When tetragonal BeSiB2N4 (space group I-4, No. 82) is calculated with HSE06, the magnetic moment per atom is 0.00 μ_B/atom.
We ran r²SCAN on orthorhombic CsBaH3 (space group Pnma, No. 62) and found that its magnetic moment per atom is 0.00 μ_B/atom.
We ran r2SCAN+rVV10 on K3SbSe3S (space group R3c) and found that its magnetic moment per atom is 0.00 μ_B/atom.
We ran PBEsol on hexagonal Ti3C2As (space group P6_3/mmc, No. 194) and found that its magnetic moment per atom is 0.00 μ_B/atom.
When tetragonal LaCo4AlO3N (space group P4mm, No. 99) is calculated with r²SCAN (remark: the magnetic order is undecided), the magnetic moment per atom is 0.70 μ_B/atom.
We ran HSE06 on Zn3O2F2 (space group F-43m) and found that its magnetic moment per atom is 0.00 μ_B/atom.
We ran r²SCAN on rhombohedral CaSnF6 (space group R-3, No. 148) and found that its magnetic moment per atom is 0.00 μ_B/atom.
When tetragonal Mn2B is calculated with r²SCAN, the magnetic moment per atom is 0.02 μ_B/atom.
When triclinic Cu5Sn4 (space group P1, No. 1) is calculated with r²SCAN, the magnetic moment per atom is 0.00 μ_B/atom.
When tetragonal Ba2Ir9Al9 (space group P4/nmm, No. 129) is calculated with r²SCAN, the magnetic moment per atom is 0.00 μ_B/atom.
When monoclinic Y3MgONSe3 (space group P2_1/m, No. 11) is calculated with r2SCAN+rVV10, the magnetic moment per atom is 0.00 μ_B/atom.
When Zr3RuOs2B3 (space group Pmma) is calculated with r²SCAN, the magnetic moment per atom is 0.00 μ_B/atom.
We ran r²SCAN on tetragonal Mg2Ti3Pt23 (space group P4/mmm, No. 123) and found that its magnetic moment per atom is 0.00 μ_B/atom.
When orthorhombic MnFeGe (space group Pnma, No. 62) is calculated with r²SCAN, the magnetic moment per atom is 1.80 μ_B/atom.
Measurements on Mn5Ge3 (D8_8, P63/mcm) find a saturation moment per atom of 1.56 μB (0 K). We ran r²SCAN on tetragonal Mn5Ge3 (space group I4/mcm, No. 140) and found that its magnetic moment per atom is 0.00 μ_B/atom.
When monoclinic Sc2GaAlO6 (space group P2_1/c, No. 14) is calculated with r²SCAN, the magnetic moment per atom is 0.00 μ_B/atom.